Simulation summary

Within DFT-LDA, Al2 As1 Ga3 P4 (space group Cm, #8) (+1% [001] uniaxial strain) (remark: doubtful) is found to have an effective mass of electrons of 0.36 m_e.